Calculations on MgZrNiPt [F-43m, cubic] with r2SCAN yield a free-carrier plasma frequency of 3.47 eV, an rms Fermi velocity ⟨v_F²⟩^(1/2) of 4.09 ×10⁵ m/s and a ρλ of 17.5 ×10⁻¹⁶ Ω m².
With r2SCAN, we obtain for TaFeSi [Cmcm, orthorhombic] a net spin moment of 0.00 μ_B/atom.
Calculations on La2Zn4AlSi3 [P-4m2] with r2SCAN yield a wavelength of the dip in reflectivity of 400 nm and a reflectance at the local minimum of the reflection spectrum of 54 %.
Calculations on TiV2Fe [Immm] with r2SCAN yield a shortest Ti–Fe bond length of 2.50 Å and a shortest V–V bond length of 2.51 Å.